First-principles data

HfO2 (hafnium dioxide) (No. 29), (Y_Hf–Y_Hf) defect complex, charge -1, spin 1/2, about C1 symmetry, nucleus: O with 2 Hf at 2.12 to 2.15 Å, 1 O at 2.37 Å and 1 Y at 2.38 Å, with the most spin; PBEsol on HSE06 geometries (remark: this charge is never the stable one; the electron may be partly the host's own); ¹⁷O isotropic hyperfine coupling constant: -24.3 MHz; electron–nuclear dipolar coupling constant T for ¹⁷O (A∥ = A_iso + 2T): -71.2 MHz; electric quadrupole interaction constant eQV_zz/h of O-17: -7.12 MHz; integrated spin magnetization in the atom's Voronoi volume: 0.469 electrons
α-aluminium oxide (No. 167), (La_Al–Ga_Al) defect complex, charge +1, spin 1/2, about C1 symmetry, nucleus: O with 2 Al at 1.89 to 1.94 Å, 1 Ga at 1.94 Å, 1 O at 2.13 Å and 1 La at 2.22 Å, 2.13 Å from the atom with the most spin; r2SCAN on HSE06 geometries (remark: in a test radical the isotropic part was over 25% off the all-electron value); ¹⁷O isotropic hyperfine coupling constant: -74.3 MHz; electron–nuclear dipolar coupling constant T for ¹⁷O (A∥ = A_iso + 2T): -52.5 MHz
baddeleyite (zirconium oxide), Mo_Zr, charge -1, spin 3/2, about C1 symmetry, nucleus: O with 3 Zr at 2.09 to 2.16 Å, 2.73 Å from the atom with the most spin; r2SCAN on HSE06 geometries (remark: in a test radical the isotropic part was over 25% off the all-electron value); ¹⁷O isotropic hyperfine coupling constant: -11.8 MHz; electron–nuclear dipolar coupling constant T for ¹⁷O (A∥ = A_iso + 2T): -1.70 MHz